First-principles data

| Crystal | Symmetry | Functional | Remark | Result |
|---|---|---|---|---|
| monoclinic Sn2MoTe5 | Cm, No. 8 | r²SCAN+rVV10 | the magnetic order is undecided | maximum magnetic moment on an individual atom 1.18 μ_B; magnetisation μ_0M 0.03 T; absolute value of the spin polarization at E_F 2 %; energy gain of the FM state over the most stable alternative spin configuration -11 meV per magnetic atom |
| monoclinic LaMnF6 | P2_1/m, No. 11 | r²SCAN+U | the magnetic order is undecided | maximum magnetic moment on an individual atom 3.26 μ_B; magnetisation μ_0M 0.43 T; energy gain of the FM state over the most stable alternative spin configuration 0.0 meV per magnetic atom |
| PtAu2CrO6 | P21/c | r²SCAN+U | the magnetic order is undecided | maximum magnetic moment on an individual atom 2.16 μ_B; magnetisation μ_0M 0.21 T; absolute value of the spin polarization at E_F 73 %; energy gain of the FM state over the most stable alternative spin configuration -1 meV per magnetic atom |
| hexagonal ScHf2N | P6_3/mmc, No. 194 | r²SCAN | - | maximum magnetic moment on an individual atom 0.33 μ_B; magnetisation μ_0M 0.00 T; absolute value of the spin polarization at E_F 0.00 %; energy gain of the FM state over the most stable alternative spin configuration -7 meV per magnetic atom |
| Cu2Al2O5 | R-3m | r²SCAN | the magnetic order is undecided | maximum magnetic moment on an individual atom 0.67 μ_B; magnetisation μ_0M 0.26 T; absolute value of the spin polarization at E_F 100 %; energy gain of the FM state over the most stable alternative spin configuration -1 meV per magnetic atom |
| monoclinic Fe4Ge3 | C2/m, No. 12 | r²SCAN | the magnetic order is undecided | maximum magnetic moment on an individual atom 2.64 μ_B; magnetisation μ_0M 0.02 T; absolute value of the spin polarization at E_F 7 %; energy gain of the FM state over the most stable alternative spin configuration -22 meV per magnetic atom |
| Pt2SnVSe6 | P63/mcm | r²SCAN+rVV10 | - | maximum magnetic moment on an individual atom 2.16 μ_B; magnetisation μ_0M 0.00 T; absolute value of the spin polarization at E_F 0.00 %; energy gain of the FM state over the most stable alternative spin configuration -4 meV per magnetic atom |
| BaSnRuO5 | P-1 | r²SCAN | - | maximum magnetic moment on an individual atom 0.92 μ_B; magnetisation μ_0M 0.00 T |
| tetragonal Ti4Cr2AlSn | P-4m2, No. 115 | GGA-PBEsol | - | maximum magnetic moment on an individual atom 2.28 μ_B; magnetisation μ_0M 0.09 T; absolute value of the spin polarization at E_F 79 % |
| MoMn4OsZn2C | Pmmm | r²SCAN | - | maximum magnetic moment on an individual atom 3.12 μ_B; magnetisation μ_0M 1.22 T; absolute value of the spin polarization at E_F 17 %; energy gain of the FM state over the most stable alternative spin configuration 54.9 meV per magnetic atom |
| rhombohedral Cu3AlO6 | R3, No. 146 | r²SCAN | the magnetic order is undecided | maximum magnetic moment on an individual atom 0.98 μ_B; magnetisation μ_0M 0.25 T; energy gain of the FM state over the most stable alternative spin configuration -61 meV per magnetic atom |
| tetragonal LiFe2Pt9 | P4/mmm, No. 123 | r²SCAN | - | maximum magnetic moment on an individual atom 3.54 μ_B; magnetisation μ_0M 0.60 T; absolute value of the spin polarization at E_F 9 %; energy gain of the FM state over the most stable alternative spin configuration 18 meV per magnetic atom |